DFT results

Compound	Symmetry	System	Method	Remark	Result
LuTaO4 (lutetium tantalate)	#7	(010) slab, thickness t = 15.3 Å	GGA-PBE	doubtful	mean distance to the nearest neighbour 1.953 Å
chalcopyrite silver indium diselenide (110) surface	-	thickness t = 6.4 Å	GGA-PBEsol	-	electron affinity 4.38 eV
IrO8Ru3	#12	point defect V_O^{×} (site 3 of 3), 24-atom simulation cell	r²SCAN	-	density of states within about 0.4 eV of the Fermi level 0.547 states/eV per atom
NaCl-type sodium bromide (110) surface	-	thickness t = 12.6 Å	r²SCAN	-	ionization potential 6.26 eV
rock-salt cadmium(II) oxide (110) surface	-	thickness t = 10.1 Å	GGA-PBEsol	-	work function 5.03 eV
ordered Al0.75Ga0.25P	#215	-	GFN1-xTB (tight binding)	-	highest zone-centre vibration of the computed cell 368.9 cm⁻¹; energy of mixing from GaP and AlP in the F-43m structure -35.34 meV/atom
NiPtRu2 (110) surface	#99	thickness t = 3.8 Å	GGA-PBE	-	density of states within about 0.2 eV of the Fermi level 1.565 states/eV per atom
AlInO3 (100) surface	#12	thickness t = 12.6 Å	PBE+D3(BJ)	-	ionization potential 6.71 eV